Computed values

Compound	Symmetry	System	expt.	Theory	Result
Ir2Pt	-	(010) film, roughly 12 angstroms thick	-	HSE06 hybrid DFT	work function 5.77 eV
AlN (aluminum nitride)	P42/mnm, no. 136	(110) face, film thickness 9.4 Å	AlN (P63mc): electron affinity 1.9 eV	HSE06 hybrid DFT	E_vac − E_CBM 2.91 eV
Y2PtSi	P21/m, no. 11	-	-	DFT (PBEsol)	softest optical mode frequency at q = 0 (negative if unstable) 66.68 cm-1
HfTi3O8	Cm, no. 8	-	-	HSE06 hybrid DFT	calculated largest eigenvalue gap in the neighborhood of the Fermi level 3.816 eV; calculated energy separation between the highest filled and lowest empty states 3.816 eV